Computed values

[TPSS] zirconium titanium oxide (ZrTiO4) [P-4m2], at 20 GPa (remark: doubtful): average electron effective mass = 0.96 m0
[DFT-PBEsol] KBiTi2O6 [P4/mmm]: V/N = 11.8 Å3/atom
[DFT (LDA)] zinc-blende CuCl [F-43m], started as R3m (remark: doubtful: it includes the strain energy of another functional's geometry): total energy per atom referenced to the wurtzite (B4) structure = -0.88 meV per atom
[DFT-PBEsol] Mn-Fe-Co-Ni compound MnFeCo3Ni3 [P4mm], -1% uniaxial strain along [110]: total magnetic moment per atom = 1.32 μ_B/atom